a complex of one oxygen vacancy and 2 hydrogen atoms near the interface of amorphous Al2O3 on single-layer MoS2 (1.5 angstroms inside the Al2O3 (amorphous) from interface 1) was studied in r2SCAN+rVV10 (remark: one site in one model; shallow levels aren't counted; the passivant doesn't stay bonded at the defect; includes a wider rearrangement of the stack), where its charge state of lowest formation energy for E_F at the MoS2 monolayer VBM equals 4 e and its stable charge state with the Fermi level at the conduction band minimum of monolayer MoS2 equals 2 e.